Calculated properties

Crystal; System; Method; Remark; Result
interstitial O atom in the vicinity of the a-HfO₂/a-SiO₂ interface; 1.3 Å inward from interface 1 in amorphous HfO₂, bonded to 3 Hf at q = +1 and to 1 Hf + 1 Si at q = -2; TASK; "one site in one model; one charge is only metastable; the glass itself may hold the carrier; the defect moves or rebonds away from this site; the same calculation in HSE06 missed its lab check"; (+1/0) charge transition level above the VBM of amorphous HfO₂ -0.20 eV
an O vacancy with added F near the interface of amorphous HfO2 on amorphous Al2O3; 1.9 Å into the amorphous HfO2 from interface 1; HSE; "one site in one model; a metastable level; this method missed its lab check"; (0/-1) charge transition level above the VBM of amorphous HfO₂ 4.43 eV
interstitial O near the interface of amorphous HfO2 on amorphous In3GaZn2O8; 5.4 Å into the amorphous In3GaZn2O8 from interface 2, bonded to 2 O at charge +2, bonded to 2 In + 1 Zn at charge -2; HSE; "one site in one model; a metastable level; the glass itself may hold the carrier; its depth differs with its charge; this method missed its lab check"; "(+1/0) charge transition level above the VBM of amorphous HfO₂ 0.80 eV; conduction band minimum of amorphous HfO₂ minus the (+1/0) charge transition level 4.75 eV"
near-interface P vacancy, HfO₂ on In-terminated (001) InP; 8.0 Å into the InP from interface 1, the upper cation-terminated (001) face of InP against HfO₂, site bonded to 4 In; HSE; "one site in one model; not converged with the cell's size; this method missed its lab check"; "(+1/-1) charge transition level above the VBM of amorphous HfO₂ 2.85 eV; conduction band minimum of amorphous HfO₂ minus the (+1/-1) charge transition level 2.70 eV"